First-principles data

Q: What does DFT (PBEsol) give for a vacancy of Co in Co in Fm-3m (remark: the same calculation in RPBE missed its lab check)?
A: The isotropic elastic dipole (positive for lattice expansion) is -5.1 eV.

Q: What does optB88-vdW//rev-vdW-DF2 give for Al(CH₃)Cl₂* → Al(CH₃)Cl* + Cl* on Ni(111) (remark: this method puts whole depositions too far uphill; a bond is so stretched that an adsorbate may be little more than its pieces)?
A: The ΔE of reaction with adsorbates at infinite separation is -0.16 eV.

Task: estimate the r2SCAN meta-GGA result for an O atom (neighbours Ga at 1.84 Å (which has 3 O), Zn at 1.93 Å (4 O), In at 2.15 Å (5 O); 3.18 Å from the defect) at an O vacancy (charge +1; the missing O was bonded to 2 In, 1 Ga and 1 Zn; nearest metals Ga at 2.0 Å, Zn at 2.5 Å, In at 2.7 Å, In at 3.1 Å and In at 3.6 Å) in amorphous In-Ga-Zn oxide (In:Ga:Zn = 3:2:1) (remark: not checked against measurements; a learned potential made the glass; it may ionize in a larger cell; this form is never the stable one in HSE06).
Answer: one-third of the trace of the ¹⁷O hyperfine tensor -72.2 MHz, smallest-magnitude ¹⁷O A-tensor principal component -63.5 MHz, principal ¹⁷O HFCC (middle in magnitude) -63.9 MHz and ¹⁷O HFC tensor principal value of greatest magnitude -89.3 MHz

Task: estimate the transition-state theory on HSE06-D3(BJ)//r2SCAN+rVV10 result for the reaction HfCl4 → HfCl3* + Cl* at a full inhibitor layer of acetylacetone (enol) (bound by Hacac + OH* → C5H7O2* + H2O; 2.8 per nm²) on wurtzite CoO(0001) with 5.7 bridging OH per nm² (a model of cobalt's native oxide) (1.40 nm² cell, gas at 10 Pa) (remark: not checked against measurements; an unconfirmed saddle; other bonds change too; the product can fall back, so it assumes a further step that takes 1 s; with estimated vibrations).
Answer: base-10 logarithm of the per-site net rate in s⁻¹ at 150 °C, assuming no competing reactions 4.1, base-10 logarithm of the per-site net rate in s⁻¹ at 250 °C, assuming no competing reactions 4.0 and base-10 logarithm of the per-site net rate in s⁻¹ at 350 °C, assuming no competing reactions 3.7

Q: What does DFT (PBEsol) give for the band of the O-H stretch of OH bonded to two Al (the lower in wavenumber of 2 such; one mode per cell) at the reacting site before the step O-H* + O-HfCl3* → (O)2HfCl2* + HCl (earlier: HfCl4 binds at O-H and loses Cl as HCl) on hydroxylated alpha-Al₂O₃ (0001) carrying 15.3 × 10¹⁴ bridging OH/cm² (1.4 nm² per periodic cell) (remark: not checked against measurements; rough, from few k-points)?
A: The integrated IR absorption intensity per cell, summed over both in-plane polarisations is 28 km/mol.

Task: estimate the r2SCAN+rVV10 result for the etch step (*O)SiF3 + ClF3(g) → *OClF2 + SiF4(g) (ClF3 breaking the last Si-O back bond; once the site has reacted with 1 HF) on amorphous SiO₂ surface with 4.1 fluorine atoms per square nanometer (Si center with bond distances of 1.56, 1.57 and 1.57 Å to F and 1.61 Å to O before reaction, 1.61 Å bond cleaved, 1.45 nm² simulation cell) (remark: not checked against measurements; one patch of a glass that a learned potential made; one site of one small amorphous model; other bonds change too; the surface is metastable, as it has a lower form).
Answer: E_rxn (non-interacting products minus non-interacting reactants) -0.01 eV and energy of the adsorbed products relative to the separated reactants -0.42 eV

Q: What does ωB97M-V//ωB97X-D3(BJ) give for the gas-phase ion-pair formation e⁻ + GaH(OEt) → GaH⁻ + OEt⁺ (rearranged) + e⁻ (remark: not checked against measurements)?
A: The thermochemical threshold at 0 K is 8.42 eV.

Q: What does HISS give for hydrogen interstitial close to the amorphous Al₂O₃/amorphous InGa₃Zn₂O₈ interface (5.7 Å from interface 2 in a-Al₂O₃, bonded to 1 O for q = +1 and to 2 Al for q = -1) (remark: one site in one model; one charge is only metastable; its depth differs with its charge; the same calculation in HSE06 missed its lab check)?
A: The Et − Ev (+1/-1), a-InGa₃Zn₂O₈ is 4.55 eV.

Task: estimate the r2SCAN meta-GGA result for a surface vacancy in fcc Ir(331) (unreconstructed surface) (remark: this method missed its lab check on pure metals' adatoms).
Answer: Em∥, migration barrier in the [-110] direction 1.83 eV, diffusion activation energy EA ∥ [-110] (formation plus migration) 2.62 eV, migration energy perpendicular to [-110] 2.07 eV and diffusion activation energy (formation + migration) across [-110] 2.86 eV

Task: estimate the CCSD(T)//ωB97X-D3(BJ) result for the gas-phase ligand exchange ZnCl2 + AlH(CH3)2 → ZnHCl + Al(CH3)2Cl (remark: not checked against measurements).
Answer: molar reaction enthalpy ΔrH at T = 298 K -56.5 kJ mol⁻¹

Task: estimate the r2SCAN ΔSCF result for an O atom (bonded to 3 Al at 1.78 to 1.88 Å; 5.2 Å into the amorphous Al2O3 from the electrode's outer plane) in a stack of a-Al₂O₃ between tungsten (110) contacts (remark: atoms' shifts narrowly missed their lab check; one small model of the interface; the stack has a lower, rebuilt form; the oxide's binding energies are probably too high).
Answer: O 1s core-level binding energy referenced to EF and calibrated against one experimental peak 532.63 eV

Q: What does LAK on r2SCAN geometries give for an O atom (bonded to 3 Ga; 3.11 Å from the defect) at interstitial H (charge -1; as a hydroxyl; nearest metals Ga at 2.4 Å, Ga at 2.4 Å, Ga at 2.8 Å, Ga at 3.0 Å and Ga at 3.3 Å) in a-Ga₂O₃ (remark: such values missed their lab check; a learned potential made the glass; metals trap two of the electrons, and in HSE06 such forms are almost never as stable as charge +1; includes a lasting rearrangement of the glass)?
A: The nuclear quadrupole coupling constant C_Q of ¹⁷O is 4.65 MHz.

Task: estimate the DFT (PBEsol) result for Ruddlesden-Popper Sr5Ti4O13 ((001) film at +3% biaxial strain, space group Cmc21, the ideal Ruddlesden-Popper cell's axes a ≤ b, single domain at 0 K and fixed strain) (remark: the same calculation in r2SCAN+rVV10 missed its lab check; the cell is polar, so this may be a frozen ferroelectric's response).
Answer: Tr(ε_static)/3 43.1, static εr perpendicular to the film surface 31.2, static relative permittivity along the a axis 49.1, static relative permittivity along the b axis 49.1 and εc(0) 31.2

Q: What does r2SCAN+rVV10 give for a gain peak (mostly the symmetric Si-H stretch of SiH3 bonded to Si) in the infrared difference spectrum (after less before, reacting groups only, field normal to the surface, 20 cm-1 line width) of the step Si2H6(g) → SiH3* + SiH3* (at the two atoms of one dimer (bare Si and bare Si)) on otherwise H-covered Si(001)-2×1 (2.4 nm² cell) (remark: not checked against measurements; this method's intensities are noisy on Si and Ge, and weak ones by twofold or more; the product may have lower forms)?
A: The height-matched single-line IR intensity gained per simulation cell is 42 km/mol.

Task: estimate the DD-RSH-CAM result for interstitial N in C in Fd-3m (remark: a lower state may be missing; this method missed its lab check on levels).
Answer: zero-phonon line (ZPL) for hole capture at q = -1 4.13 eV, lattice relaxation energy for hole capture by the -1 charge state 0.04 eV, free-to-bound emission peak (radiative hole capture, initial q = -1) 4.09 eV and free-to-bound emission linewidth at 300 K (hole capture in charge state -1) 0.11 eV

Task: estimate the r2SCAN meta-GGA result for an extra In atom in amorphous Al2O3 (charge +1, mean over cells) (remark: a learned potential made the glass).
Answer: Bader charge of In at the transition state of migration 0.75 e, total magnetic moment at the transition state of migration 0 μB, minimum In–neighbour separation at the saddle point of the migration path 2.13 Å and transition-state strain energy of the glass matrix for migration 3.64 eV

Task: estimate the r2SCAN on r2SCAN+rVV10 geometries result for reacted SiMe2Cl2 (split into C2H6Si (on Ru) and 2 × Cl (on Al and Ru)) on clean (110) surface of RuAl (coverage = 1.00/nm2) (remark: other products may be lower).
Answer: electron work function (EWF) with adsorbate 4.53 eV

Q: What does LAK on r2SCAN geometries give for an O atom (bonded to 1 In and 2 Ga at 1.89 to 2.13 Å) in non-crystalline In–Ga–Zn oxide with [In]:[Ga]:[Zn] = 3:1:2 (pristine structure from quench run 2) (remark: such values missed their lab check; a learned potential made the glass)?
A: The nuclear quadrupole coupling constant C_Q of ¹⁷O is 4.05 MHz.

Q: What does r2SCAN meta-GGA give for an H atom (neighbours Ga at 1.54 Å (which has 4 O); nearest O at 2.46 and 2.53 Å) at interstitial H (charge -1; as H on metal; nearest metals Ga at 1.5 Å, Zn at 2.3 Å, Ga at 2.5 Å, Ga at 2.9 Å and Zn at 3.0 Å) in amorphous InGaZnO4 (remark: such values missed their lab check, which had only other elements; a learned potential made the glass; the structure isn't a minimum in HSE06; usually not the lowest form at this charge)?
A: The C_Q(²H) is 0.079 MHz and the quadrupolar asymmetry parameter ηQ is 0.06.

Task: estimate the r2SCAN meta-GGA result for an O atom (bonded to 2 In and 2 Zn; 3.13 Å from the defect) at an O vacancy (charge 0; the missing O was bonded to 3 In and 1 Zn; nearest metals In at 1.7 Å, In at 2.1 Å, Zn at 2.3 Å, In at 2.4 Å and Zn at 3.3 Å) in non-crystalline In–Ga–Zn oxide with [In]:[Ga]:[Zn] = 4:1:1 (remark: such values missed their lab check; a learned potential made the glass; it may ionize in a larger cell; the sign means little, as η is near 1).
Answer: nuclear quadrupole coupling constant C_Q of ¹⁷O 2.62 MHz and quadrupolar asymmetry parameter ηQ 0.95

Q: What does r2SCAN+rVV10 on rev-vdW-DF2 geometries give for an ordered monolayer of the phosphonic acid C11H25O3P (R-PO(OH)2 → RPO3H* + H*, R = undecyl, H* on a surface anion) on clean (001) surface of monoclinic HfO₂ (remark: not checked against measurements; a small difference, which magnifies errors; at one density or more, includes a rearrangement of the surface; at one density or more, protons moved, so the layer isn't quite the equation's product)?
A: The reaction energy per additional molecule as coverage goes from 2.53 to 3.79 nm⁻² (negative if favourable) is -3.9 eV.

Q: What does PBE0-D3(BJ)//ωB97X-D3(BJ) give for the removal of NH₃ from gaseous CuCl(NH₃) to leave CuCl (remark: not checked against measurements)?
A: The energy required to break the bond at T = 0 K is 1.78 eV.

Task: estimate the r2SCAN+rVV10 result for methoxo(methyl)bis(methylcyclopentadienyl)hafnium adsorbed on a full inhibitor layer of butanethiol (bound by BuSH → C4H9* + S* + ½ H2; 2.7 per nm²), less one molecule per cell, on clean (110) surface of tungsten (in-plane cell area 1.48 nm²).
Answer: minimum C(molecule)–W(surface) distance 3.31 Å, Hf height of the precursor above the pristine layer's top heavy atom 1.3 Å and adsorbate net charge from Bader analysis -0.03 e

Q: What does r2SCAN+rVV10 give for Si-doped polar orthorhombic ZrO₂ (Pca2₁) with Si on 6.25% of cation sites ((111) film, equibiaxial strain +1%, one SQS realization, cell contents Zr₃₀Si₂O₆₄) (remark: the polar phase is strongly distorted)?
A: The Z*(Si), mean is 4.09 e, the Z*(Zr), mean is 5.34 e and the Z*(O), mean is -2.63 e.